{"compound": "Ag2SiTe3", "space_group": "Imm2", "system": "+1.5% uniaxial strain along [100]", "method": "DFT (PBEsol)", "energy relative to the unstrained structure [meV/atom]": 0.761, "σ (uniaxial, tension positive) [GPa]": 0.560}
{"compound": "Mn2Au3", "space_group": "I4/mmm, no. 139", "system": "+2% (001) biaxial strain", "method": "PBEsol+DMFT", "maximum dynamically screened moment of a d shell in the paramagnetic state [Bohr magnetons]": 3.856, "maximum equal-time d-shell moment [Bohr magnetons]": 3.946}